Calculated properties

crystal  case  functional  remark  solute segregation energy, referenced to a substitutional site in bulk RhAl (negative values favour segregation) [eV]
Co substituting for Al at the Σ5 (310)[001] symmetric tilt grain boundary in CsCl-type RhAl  substituting for Al 1.9 Å from the boundary plane, one solute atom per 0.84 nm²  r2SCAN  not checked against measurements  0.24